Calculated properties

gaseous IrCl(OH), name: chloro(hydroxo)iridium by ωB97M-V//ωB97X-D3(BJ) → ΔE for anion relaxation from the neutral equilibrium structure -0.14 eV
a-SiO$_{2}$ (1 OH per 6 Si, Si$_{36}$O$_{75}$H$_{6}$ supercell), one CO2 molecule, bottleneck geometry for a single cell: centre to nearest atom of the empty glass 2.14 Å, shortest guest–glass separation O···H 1.83 Å by transition-state theory on r²SCAN+rVV10 (remark: not checked against measurements; the glass is a bond-switching model; may hold only below about 10^4 Pa; a lower path may be missing; uncertain by an order of magnitude or more; a real film may be far more permeable) → log10(P in mol/m/s/Pa) for the given cell, dilute-gas regime, 25 °C -19.8
CF4 adsorbed on Mo(110) by rev-vdW-DF2 → ΔE$_{ZPE}$ upon adsorption 0.02 eV, Bader net charge Q$_{ads}$ -0.05 e, work function change upon adsorption at one adsorbate per 1.12 nm² -0.08 eV, upper end of the adsorbate's harmonic vibrational spectrum 1189 cm⁻¹
aqueous Ge-Si scission with F⁻ as the etching species (GeH(SiH$_{3}$)$_{2}$-SiH$_{3}$ cluster for SiGe), direct reaction in 1 M etchant without forming an adduct, 3 extra explicit solvent waters by ωB97M-V/SMD//B3LYP-D4 (remark: this method missed its lab check; ωB97M-V's barriers for Ge and SiGe are far above those from measured etch rates) → Gibbs energy of activation at 25 °C taken as the largest increase from the reactants or any preceding minimum 173.5 kJ mol⁻¹, log10 of the Eyring rate constant per bond (s⁻¹) at 25 °C and 1 M etchant -17.6, dilute-limit log k at 25 °C (k = second-order Eyring rate constant per bond in M⁻¹ s⁻¹) -17.6
bare Ru(0001), reaction Ru(EtCp)(dmpd) → C14H19Ru* + H* (by C-H scission; Ru(EtCp)(dmpd) = (2,4-dimethylpentadienyl)(ethylcyclopentadienyl)ruthenium) at a full inhibitor layer of trimethoxy(propyl)silane (bound by Si(nPr)(OMe)3 → SiC6H15O3* + ½ H2; 1.9 per nm²), less one molecule per cell,, 1.57 nm² cell, gas at 10 Pa by transition-state theory on rev-vdW-DF2//r²SCAN+rVV10 (remark: not checked against measurements; with estimated vibrations) → activation energy of the reaction from the adsorbed state, from the local Arrhenius slope at 250 °C 0.23 eV, log10[k(250 °C)/s⁻¹] for the adsorbed precursor state reacting 10.9, log10 of the backward rate constant (s⁻¹) at 250 °C 7.6, log10 of the reaction probability per impingement at T = 250 °C 0.0
gaseous AgMe, name: methylsilver by ωB97X-D3(BJ) → Hirshfeld atomic charge of Ag 0.25 e, Hirshfeld charge of the methyl ligand -0.24 e
unmodified HfO$_{2}$(-111) in the monoclinic phase, ordered monolayer of the thiol C12H10S (R-SH → RS* + H*, R = biphenyl-4-yl, H* on a surface anion), packing density 4.58 molecules/nm², 2 per supercell by rev-vdW-DF2 (remark: protons moved, so the layer isn't quite the equation's product) → average number of bonds anchoring the adsorbate to the surface 1.5 per molecule, mean molecule–substrate sulfur–hafnium bond distance 2.98 Å
reaction Rh(acac)3* → Rh(acac)2* + acac* on Si-terminated MnP-type RhSi(011) (axes b < a < c) precovered with 2.5 N(CH3)2 per nm², 1.58 nm² cell, acac: acetylacetonate by harmonic transition-state theory on optB88-vdW//rev-vdW-DF2 (remark: the same calculation in rev-vdW-DF2 missed its lab check on clean surfaces' barriers; a lower path may have been missed; may be too fast, as any rise to the separated fragments isn't counted) → log10 of the forward rate constant in s⁻¹ at 200 °C -1.9, log10 of the forward rate constant in s⁻¹ at 300 °C 0.2, log10 of the forward rate constant in s⁻¹ at 400 °C 1.7
amorphous oxide with a metal composition of In:Ga:Zn = 2:1:1, In atom (neighbours O at 1.97, 2.04, 2.07 and 2.23 Å; nearest metal In at 3.16 Å; 2.47 Å from the defect) at an O vacancy (charge +2; the missing O was bonded to 2 In and 1 Zn; nearest metals In at 2.5 Å, In at 2.5 Å, Zn at 2.6 Å, Ga at 2.7 Å and Ga at 3.4 Å) by r²SCAN ΔSCF (remark: not checked against measurements; a learned potential made the glass; without the cell's charged background, about 0.2 eV higher per unit of positive charge) → In 3d core-level binding energy shift relative to the In average in the defect-free film 0.48 eV
O-transfer step from adsorbed HCOO to the Rh(211) surface, HCOO* → HCO* + O* by rev-vdW-DF2 → O-C separation at the saddle point for the dissociating bond 1.86 Å, imaginary frequency of the transition state (magnitude, rigid slab) 378 cm⁻¹, transition-state net Bader charge of the adsorbate -0.86 e, ZPE difference between transition state and initial state -0.08 eV
free-standing rs-GaN(110) (bulk space group Fm-3m, thickness of 7 cation layers), uncovered surfaces by r²SCAN+rVV10 (remark: not checked against measurements) → energy of the crystal that it was cut from relative to the bulk wurtzite (P63mc) phase 867.8 meV per cation
hydroxylated α-cristobalite SiO$_{2}$(101) (single silanols, 4.9 OH/nm²), band of the torsion of NH2 bonded to Hf (mixed with the motion of the slab's own bonds; one mode per cell) at the reacting site after the step O-HfCl3* + NH3 → O-HfCl2(NH2)* + HCl (earlier: HfCl4 binds at O-H and loses Cl as HCl), slab model with a cell area of 1.6 nm² by r²SCAN+rVV10 (remark: the product may have lower forms; less sure, as it couples to atoms that were held) → contribution of the assigned motion to the band 72 %
a-InGaZnO$_{4}$ obtained at a quenching rate of 3 K ps⁻¹, O atom (bonded to 2 Ga and 2 Zn; 3.20 Å from the defect) at interstitial H (charge -1; as H on metal; nearest metals Zn at 1.7 Å, In at 2.0 Å, Ga at 2.4 Å, Zn at 3.0 Å and Ga at 3.1 Å) by HSE06 on r²SCAN geometries (remark: such values missed their lab check; a learned potential made the glass; usually not the lowest form at this charge) → ¹⁷O C_Q -2.47 MHz
gas-phase abstraction Ir(MeCp)(cod) + OH → Ir(cyclo[CH2CH2CHCHCH2CHCHCH])(MeCp) + H2O, cod: 1,5-cyclooctadiene by transition-state theory with Eckart tunneling on ωB97M-V//ωB97X-D3(BJ) (remark: not checked against measurements; overstated, as the saddle lies below the reactants) → log₁₀[k$_{∞}$(100 °C)/(cm³ molec⁻¹ s⁻¹)] -11.1, log₁₀[k$_{∞}$(200 °C)/(cm³ molec⁻¹ s⁻¹)] -11.6, log₁₀[k$_{∞}$(300 °C)/(cm³ molec⁻¹ s⁻¹)] -11.9, log₁₀[k$_{∞}$(400 °C)/(cm³ molec⁻¹ s⁻¹)] -12.1
amorphous oxide with a metal composition of In:Ga:Zn = 2:3:1, O atom (bonded to 3 Ga at 1.84 to 2.11 Å), undefected host, quenched structure no. 1 by LAK on r²SCAN geometries (remark: such values missed their lab check; a learned potential made the glass) → ¹⁷O C_Q 4.04 MHz
HfZrO$_{4}$ (hafnium zirconate) (Pc), Al-vacancy pair (AlZr–VO), polar orthorhombic phase, Hf and Zr in alternate (001) planes, charge +2, spin 1/2, on the O site with 2 Hf and 2 Zr at a mean 2.19 Å, about C1 symmetry, nucleus: Zr with 7 O at 2.04 to 2.51 Å, 2.51 Å from the atom with the most spin by DD-PBE0 on HSE06 geometries (remark: the isotropic part lacks core polarization) → anisotropic component (A∥ − A$_{iso}$)/2 of the ⁹¹Zr hyperfine tensor -0.33 MHz
interstitial In atom in borosilicate glass with a B:Si ratio of 4:15, E$_{F}$ = (E$_{VBM}$ + E$_{CBM}$)/2 by DD-PBE0 on r²SCAN geometries (remark: not checked against measurements; the glass is a bond-switching model) → lowest-energy charge state 1 e
amorphous oxide with a metal composition of In:Ga:Zn = 10:1:1, In atom (bonded to 5 O; to 6 O without the defect; 2.54 Å from the defect) at an O vacancy (charge +2; the missing O was bonded to 3 In; nearest metals In at 2.1 Å, In at 2.3 Å, In at 2.5 Å, In at 2.9 Å and In at 3.4 Å) by DFT-r2SCAN (remark: such values missed their lab check, which had only other elements; a learned potential made the glass) → ¹¹⁵In quadrupole coupling C_Q (eQV_zz/h) 280 MHz, η$_{Q}$ 0.88
bridged organosilica glass (SiCOH) with 25% CH$_{2}$ and 75% O bridges (simulated as Si$_{32}$C$_{16}$O$_{48}$H$_{32}$), one CO molecule, deepest energy well in a single cell, centered 2.8 Å from the closest atom of the undisturbed matrix, with a closest contact of 2.82 Å between O and H by PBE0-D3(BJ) on r²SCAN+rVV10 geometries (remark: not checked against measurements; the glass is a bond-switching model) → solution energy (relative to the free gas, negative if bound) -0.29 eV
dissociative electron ionisation of an isolated TeOCl molecule giving neutral TeO, Cl⁺ and 2 outgoing electrons by ωB97M-V//ωB97X-D3(BJ) (remark: not checked against measurements) → thermochemical threshold at 0 K 15.54 eV
amorphous In-Zn-O with In:Zn = 5:1, metal with a share of the trapped electrons at an O vacancy (charge 0) by HSE06 on r²SCAN geometries (remark: such values missed their lab check, which had only other elements; a learned potential made the glass; most sites may ionize in a larger cell; some sites aren't minima in HSE06; some sites include a lasting rearrangement of the glass) → 10-site mean of the magnitude of C_Q = eQV_zz/h for In-115 where the atom in question is In 251 MHz, smallest absolute ¹¹⁵In quadrupole coupling constant C_Q among 10 sites where the atom is In 159 MHz, largest ¹¹⁵In NMR quadrupolar coupling magnitude C_Q among 10 sites where the atom in question is indium 367 MHz, site-to-site variation in the absolute ¹¹⁵In quadrupole coupling constant C_Q (1σ, 10 indium sites) 73 MHz, ¹¹⁵In C_Q magnitude (mean of the 3 sites with 3 O neighbors) 259 MHz, ¹¹⁵In C_Q magnitude (mean of the 3 sites with 4 O neighbors) 242 MHz
Cu (copper) (Fm-3m), free-standing (100) nanofilm (thickness 0.72 nm), slab of 4 atomic layers, ordered H adlayer (7.8 atoms/nm²) on the top surface by PBEsol on rescaled r²SCAN geometries (remark: this method missed its lab check on elements' work functions) → WF (avg. of top and bottom faces) 4.71 eV
baddeleyite (zirconium oxide), Si-H pair ($\mathrm{Si_{Zr}}$–$\mathrm{H_{i}}$), q = +1, point group C1 by PBEsol at r²SCAN's lattice → length of the defect's H-O bond 1.007 Å, H···A distance (A = nearest acceptor faced by the defect H, here O) 1.685 Å, mean Si–O distance (defect Si to 4 O neighbours) 1.663 Å
amorphous oxide with a metal composition of In:Ga:Zn = 4:2:3, O atom (bonded to 3 In and 1 Ga; 3.55 Å from the defect) at an O vacancy (charge +2; the missing O was bonded to 2 In and 1 Zn; nearest metals Zn at 2.0 Å, In at 2.4 Å, In at 2.6 Å, In at 3.1 Å and Zn at 3.1 Å) by DFT-r2SCAN (remark: such values missed their lab check; a learned potential made the glass; the sign means little, as η is near 1) → ¹⁷O C_Q -1.52 MHz, η$_{Q}$ 0.99
Mo$_{2}$N (dimolybdenum nitride) (I4$_{1}$/amd), substitutional Au on the Mo site (AuMo) by DFT-r2SCAN (remark: not checked against measurements; the host's order may not be its lowest; the perfect host can distort, which makes this less sure; may not be converged with the cell's size) → solution energy of Au relative to bulk Au and bulk Mo 1.67 eV
gaseous Ir(hfac)(CO)2, 10 Pa in 100 Pa of N2, hfac: hexafluoroacetylacetonate by unimolecular rate theory on ωB97M-V//PBE0-D3(BJ) (remark: this method missed its lab check on main-group rates) → common logarithm of the upper bound to the total one-step unimolecular thermal decomposition rate in s⁻¹ at 100 °C -20.0, common logarithm of the upper bound to the total one-step unimolecular thermal decomposition rate in s⁻¹ at 200 °C -11.9, common logarithm of the upper bound to the total one-step unimolecular thermal decomposition rate in s⁻¹ at 300 °C -6.6, common logarithm of the upper bound to the total one-step unimolecular thermal decomposition rate in s⁻¹ at 400 °C -2.9, conservative (lower-bound) decomposition temperature, total one-step unimolecular rate of 0.01 s⁻¹ 430 °C
fluorinated β-Ga$_{2}$O$_{3}$ (010) surface with an F coverage of 11.6 nm⁻², ligand transfer F* + SiCl4 → Cl* + SiFCl3, which hands Cl to a top Ga atom (originally bonded to 3 F and 2 O; already with 1 Cl in place of as many F), in-plane supercell area: 1.37 nm2 by rev-vdW-DF2//r²SCAN+rVV10 (remark: r2SCAN+rVV10 missed its lab check on barriers; a lower path may exist; the surface is metastable, as it has a lower form) → activation energy from the adsorbed state 1.27 eV, transition-state energy vs. reactants at infinite separation 0.80 eV, reverse activation barrier relative to the adsorbed products 1.73 eV, overall energy barrier, desorption included (largest energy rise from any state to any later state) 1.27 eV
tetragonal lead titanium oxide, substitutional Ga on the Ti site (GaTi) by DFT-r2SCAN (remark: this charge state isn't settled) → Q$_{Bader}$(Ga), q = +1 1.99 e
the second intermediate in the aqueous cleavage of the Si-N bond of Si(NH2)2F-NHSiH3 (a cluster model of silicon nitride) by H3PO4 with H3O⁺, 3 further explicit waters, etchant at 1 mol/L, its parts already together, associative path; at this point: adduct by B3LYP-D4/C-PCM → Si–N(leaving group) distance 1.706 Å, Si-O bond length (entering group) 1.678 Å, angle between the newly bound group and the leaving group at the reaction center 122 degrees
rhombohedral germanium monotelluride, As interstitial ($\mathrm{As_{i}}$) by r²SCAN+rVV10 → As–Te nearest-neighbour bond length for charge +1 2.48 Å, As–Te nearest-neighbour bond length for charge 0 2.48 Å, As–Te nearest-neighbour bond length for charge -1 2.48 Å
gas-phase dissociative electron attachment e⁻ + SnMe2Cl2 → SnMe2Cl + Cl⁻ by B2GP-PLYP-D3(BJ)//ωB97X-D3(BJ) (remark: not checked against measurements) → thermochemical threshold at 0 K 0.50 eV
c-indium sesquioxide, H-O pair ($\mathrm{H_{i}}$–$\mathrm{O_{i}}$), lowest formation energy configuration for each q by DD-r²SCAN (remark: not checked against measurements) → lowest principal value of the elastic dipole tensor for q = +1, E$_{F}$ = E$_{VBM}$ (positive = expansive) 10.0 eV, elastic dipole tensor, middle principal component, q = +1, E$_{F}$ at VBM, positive if the defect expands the lattice 12.7 eV, P$_{1}$ in the +1 charge state for E$_{F}$ = E$_{v}$ (elastic dipole principal values ordered P$_{1}$ ≥ P$_{2}$ ≥ P$_{3}$, positive for dilatation of the crystal) 15.9 eV